Computed values

Within HSE06 hybrid DFT, Sr_Ga in wurtzite gallium nitride (charge 0, spin 1/2, about Cs symmetry, nucleus: Ga with 4 N at 1.92 to 1.96 Å, 1.96 Å from the atom with the most spin, mean of 2 alike) (remark: the isotropic part lacks core polarization) is found to have an A_iso(⁶⁹Ga) of -85.2 MHz and a ⁶⁹Ga anisotropic hyperfine parameter b (A∥ = a + 2b) of -1.25 MHz.